Calculated properties

1. ZnO [F-43m]: the RPA on two polymorphs RPA correction to ΔE relative to the starting polymorph 0.0 meV atom⁻¹, RPA energy relative to the starting structure 0.0 meV atom⁻¹
2. IrAsSe₄ [P2/m, no. 10], treated as non-magnetic: r²SCAN+rVV10 theoretical E_gap 0.00 eV
3. CrGe₃ [Cmmm, no. 65]: r²SCAN net spin moment 0.01 μB/atom
4. BaIn₂ZrSe₆ [P-1, no. 2]: r²SCAN mean atomic volume 30.9 Å³/atom
5. InSn₃Sb [Imma, no. 74], (011) surface: r²SCAN+rVV10 E_surf 0.58 J m⁻²
6. KCrTe₂ [Fd-3m, no. 227]: HSE theoretical Eg^dir 1.05 eV
7. BaAu₂SiS₄ [P422, no. 89]: r²SCAN net spin moment 0.00 μB/atom
8. TiSn₂As₄ [I4/mmm, no. 139]: r²SCAN+rVV10 formation energy -0.08 eV/atom
9. Fe₂SBr₂ [C2/m, no. 12]: r²SCAN+rVV10 mean atomic volume 22.4 Å³/atom
10. MoBe₂C₂ [P6₃/mmc, no. 194]: HSE theoretical Eg^dir 0.17 eV
11. Ca₂SnS₄ [Cmcm, no. 63]: TASK theoretical difference between the minimum direct gap and the fundamental gap with the TASK functional 0.06 eV
12. Co₂VO₅ [C2/c, no. 15]: r²SCAN+U largest local moment 2.54 Bohr magnetons, saturation magnetisation μ_0M_s 0.00 T, energy advantage of parallel spin alignment over the best alternative arrangement -5 meV per magnetic atom